First-principles data

[rev-vdW-DF2] N-precovered Ir(111) (3.9 N per nm²) with adsorbed CHCHCHC, 1.03 nm² of surface per periodic cell: shortest bond from adsorbate C to surface Ir = 1.96 Å, longest C-C bond length within the adsorbate = 1.47 Å, longest C-H bond length within the adsorbate = 1.10 Å